* Mg6SSe2Te3 [Pm]: r2SCAN-L (remark: doubtful: it includes the strain energy of another functional's geometry) formation energy from the elements -1.20 eV atom⁻¹
* BaV2F6 [P-31m]: PBEsol (remark: not the ground state) formation energy from the elements -2.87 eV atom⁻¹
* Mg3HgO4 [P4/mmm]: HSE06 (remark: doubtful: it includes the strain energy of another functional's geometry) formation energy from the elements -1.99 eV atom⁻¹
* ZnCdOS [Cc]: r²SCAN formation energy from the elements -1.11 eV atom⁻¹
* Cr2Ni3AuPd2 [Fmmm]: PBEsol formation energy from the elements 0.08 eV atom⁻¹
* Mo6CuAl [Pm-3]: HSE06 formation energy from the elements 0.01 eV atom⁻¹
* KCuTe [Cmcm]: r²SCAN formation energy from the elements -0.58 eV atom⁻¹
* TiZrW2N4 [Amm2]: PBEsol formation energy from the elements -1.14 eV atom⁻¹
* Ir3Sn2Pb [R32]: HSE06 formation energy from the elements -0.16 eV atom⁻¹
* La5LiS8 [I-4]: PET-OMat-S+D3(BJ) (machine-learned potential) formation energy from the elements -2.27 eV atom⁻¹
* Y4TeSe3At4 [Cm]: rVV10 formation energy from the elements -1.51 eV atom⁻¹
* Sn2Pt2S6TeSe [Cm]: HSE06+D3(BJ) formation energy from the elements -0.53 eV atom⁻¹
* Cd3ZnSTe3 [P3m1]: PET-OMat-S+D3(BJ) (machine-learned potential) formation energy from the elements -0.41 eV atom⁻¹
* Ba2Al3GaTe8 [P-42m]: PBEsol formation energy from the elements -0.83 eV atom⁻¹
* Ti6Al2C [P-62m]: r²SCAN formation energy from the elements -0.42 eV atom⁻¹
* In2Ga2NAs3 [Cm]: HSE06 formation energy from the elements -0.22 eV atom⁻¹
* MgZn5Te6 [P3m1]: r²SCAN formation energy from the elements -0.63 eV atom⁻¹
* ZrOsSn [P-62m]: PBEsol formation energy from the elements -0.26 eV atom⁻¹
* In4AuAs5 [Imm2]: r²SCAN formation energy from the elements -0.21 eV atom⁻¹
* VMoPtNi [Pmmm]: TM formation energy from the elements -0.27 eV atom⁻¹
* Sn6Si5Ge [Cm]: r2SCAN+D3(BJ) formation energy from the elements 0.10 eV atom⁻¹
* YCuAl [C2/m]: PBEsol formation energy from the elements -0.42 eV atom⁻¹
* NaK2Cl3 [I4/mmm]: PBEsol formation energy from the elements -1.92 eV atom⁻¹
* perovskite LiNiH3: LDA formation energy from the elements -0.42 eV atom⁻¹